Computed values

Compound & Symmetry & System & Method & Remark & Surface energy per unit area [J/m2] \\
\hline
Cd$_{16}$Be$_7$MoO$_{24}$ & Pm & (0 1 1) facet & r2SCAN & - & 0.8 \\
PbMgO$_3$ & R3c & (11$\bar{2}$3) facet & r2SCAN & may be polar & 1.5 \\
Ba$_8$Sr$_7$Bi$_8$In$_8$RhO$_{48}$ & P1 & (0 1 0) facet & r2SCAN & - & 0.9 \\
RbSn$_3$Te$_4$ & Cmmm & (2 0 1) facet & r2SCAN+rVV10 & - & 0.2 \\
ZrSiTe & P4/nmm & (0 0 1) facet & r2SCAN+D4 & - & 0.2 \\
ErPt$_5$ & P6/mmm & (11$\bar{2}$1) facet & r2SCAN & - & 1.6 \\
HfZrC$_2$ & P4/mmm & (1 1 0) facet & r2SCAN+rVV10 & - & 2.0 \\
Hf$_2$Ni$_2$Pd & I4/mmm & (1 1 0) facet, treated as non-magnetic & r2SCAN & - & 1.8 \\
ScSbSe$_3$ & P2$_1$/m & (0 0 1) facet & r2SCAN+D4 & - & 0.1 \\
C15 ZrNi$_2$ & - & (2 1 1) facet, treated as non-magnetic & r2SCAN & perhaps lowered by a distortion & 2.1 \\
Ba$_8$Ta$_7$O$_{24}$ & P3m1 & (0001) facet & r2SCAN & - & 0.5 \\
Ti$_3$Tc & Immm & (0 0 1) facet & r2SCAN & - & 2.4 \\
MgOsO$_4$ & P2$_1$/c & (1 1 $\bar{1}$) facet & r2SCAN & - & 0.8 \\
Nd$_3$CuGe$_2$ & Pnma & (1 0 1) facet & r2SCAN & - & 0.9 \\
CaCu$_3$Mn$_3$RuO$_{12}$ & R$\bar{3}$ & (10$\bar{1}$1) facet & r2SCAN & - & 1.3 \\
Ga$_2$Ti$_7$O$_6$ & C2/m & (4 0 $\bar{1}$) facet & r2SCAN & - & 1.3 \\
Zr$_3$SiN$_2$ & P6$_3$/mmc & (20$\bar{2}$1) facet & r2SCAN & - & 1.7 \\
Ti$_2$Rh$_5$Ga & Pbam & (0 1 0) facet & r2SCAN & - & 2.4 \\
Dy$_4$RuTe & Pnma & (1 0 2) facet & r2SCAN & - & 0.8 \\
Ta$_3$Te$_4$ & P6$_3$/m & (10$\bar{1}$0) facet & r2SCAN+rVV10 & - & 0.7 \\
K2WO4 & C2/m & (11-2) surface & r2SCAN+rVV10 & - & 0.4 \\
NbCoRu & Imma & (100) surface & r2SCAN & - & 2.4 \\
CsLaZnTe3 & Cmcm & (010) surface & r2SCAN & - & 0.2 \\
Mn$_4$Co$_3$ & R$\bar{3}$ & (01$\bar{1}$2) facet & r2SCAN & - & 2.6 \\